When Zn7Se6Te (R3m) is calculated with PBEsol, the calculated lowest direct bandgap is 0.382 eV.